First-principles data

According to GGA-PBEsol, rhombohedral Sn2Pb3S4Se (R3m) (+0.8% isotropic strain within the (0001) plane) (remark: without LO-TO splitting) has a highest Γ-point phonon frequency of 229 cm⁻¹.

At the GGA-PBEsol level, trigonal AgLaMgP2 (P3m1) shows a minimum optical phonon frequency ω_min at the Γ point (imaginary modes negative) of 93.72 cm⁻¹, an average high-frequency dielectric constant of 13.42, an average linear thermal expansion coefficient at 300 K of 11.90 ppm/°C, a linear thermal expansion coefficient perpendicular to the c axis at 300 K of 11.60 ppm/°C, a linear thermal expansivity along c at 300 K of 12.52 ppm/°C and a thermodynamic Grüneisen parameter γ_th at 300 K of 1.595.

At the BEEF-vdW level, rhombohedral Al3AuSc2 (R-3m) shows a N(E) within ~0.2 eV of E_F of 0.803 states/eV per atom.

According to LDA, CdHgS2 (P-4m2) (remark: doubtful: it includes the strain energy of another functional's geometry) has an energy relative to the composition-weighted average of CdS and HgS in their F-43m forms of 3.189 meV atom⁻¹.

At the LDA level, monoclinic Sc2HgSe2Te2 (C2) (ε_biax = +3% in the (001) plane, all other strains zero) shows a strain energy of 10.38 meV atom⁻¹ and an average in-plane normal stress (+ tensile, − compressive) of 1.682 GPa.

According to WC, trigonal InLiS2 (P-3m1) has a hole effective mass (harmonic mean over directions) of 0.587 mₑ.

At the PET-OMAD-S (machine-learned potential) level, tetragonal ZrTi2Mg2 (I4/mmm) (remark: doubtful: it relaxed to a cell whose proportions differ from the given one's by over 8%) shows an atomic volume of 20 Å^3/atom.

At the PET-OMat-S (machine-learned potential) level, cubic ordered Ta0.5Nb0.5V2 (F-43m) shows a longitudinal sound velocity v_l (polycrystalline) of 5.080 km/s, a v_t (polycrystal) of 2.047 km/s and a Debye temperature from elastic constants of 278.7 K.

According to r²SCAN, V3IrRh2 (C2/m) has a minimum optical phonon frequency ω_min at the Γ point (imaginary modes negative) of 75.64 cm⁻¹.

At the PET-OMAD-S (machine-learned potential) level, Ti3Ru2Ir (P4/mmm) shows a minimum optical phonon frequency ω_min at the Γ point (imaginary modes negative) of 96.75 cm⁻¹.

At the PET-OMat-S (machine-learned potential) level, orthorhombic Al2InPSb2 (Imm2) shows an ω_max(Γ) of the simulation cell of 407.5 cm⁻¹.

According to TASK, monoclinic RaS2 (C2/c) (remark: doubtful) has a hole effective mass (harmonic mean over directions) of 2.022 mₑ.

At the LDA level, KCu4P3 (R-3m) shows an E_f of -0.1 eV per atom.

According to GGA-PBEsol, YAlO3 (Imma) (-3% uniaxial strain along [100]) has a theoretical E_gap of 4.4 eV.

At the HSE level, ScIn4N5 (I-4m2) shows a theoretical E_gap of 1.2 eV.

According to rMS-RPBEl, trigonal CuAgPt (P3m1) has an E_f of 0.0 eV per atom.

At the HLE16 level, orthorhombic ordered Cd0.25Zn0.75Se0.25Te0.25S0.5 (Pmm2) shows an average high-frequency dielectric constant of 5.067 and a long-wavelength index of refraction (isotropic average) of 2.251.

According to MACE-MPA-0 (machine-learned potential), Au2AgCoIn2 (C2) (remark: not the ground state) has a minimum optical phonon frequency ω_min at the Γ point (imaginary modes negative) of 18.36 cm⁻¹.

At the GGA-PBEsol level, Ti6Cd2Cu (Fmmm) (+2.25% uniaxial strain along [010], other dimensions held) shows a N(E) within ~0.2 eV of E_F of 0.856 states/eV per atom, a strain energy of 3.181 meV atom⁻¹ and an applied uniaxial stress (σ > 0 for tension) of 2.673 GPa.

As measured, unstrained MnPd2In (cubic, Fm-3m) has an ordered moment of 4.3 μB (for Mn, 4.2 K). According to GGA-PBEsol, MnPd2In (Fm-3m) (+1.5% biaxial strain in the (001) plane, other dimensions held) has a N(E) within ~0.2 eV of E_F of 0.482 states/eV per atom, a mean magnitude of the group velocity on the Fermi surface of 7.011 10⁵ m/s, a spin polarisation near the Fermi level of -22.06 %, a largest local magnetic moment (spin contribution) of 4.016 μB, a strain energy of 6.416 meV atom⁻¹ and an average in-plane normal stress (+ tensile, − compressive) of 4.144 GPa.

According to GGA-PBEsol, CdPtIn (F-43m) has a N(E) within ~0.4 eV of E_F of 0.415 states/eV per atom and an ω_max(Γ) of the simulation cell of 162.4 cm⁻¹.

According to GGA-PBEsol, orthorhombic In2S2Te (Immm) (at the lattice parameters of Lu2S2Te) has a N(E) within ~0.2 eV of E_F of 0.231 states/eV per atom.

According to r²SCAN, triclinic In2Bi2S5O (P1) (-0.75% isotropic strain within the (010) plane) has a minimum optical phonon frequency ω_min at the Γ point (imaginary modes negative) of 43.26 cm⁻¹, an average high-frequency dielectric constant of 8.909 and a long-wavelength index of refraction (isotropic average) of 2.985.

According to r²SCAN, SrNi2As2 (I4/mmm) (+3% biaxial strain in the (100) plane, other dimensions held) (remark: without LO-TO splitting) has a highest Γ-point phonon frequency of 237 cm⁻¹.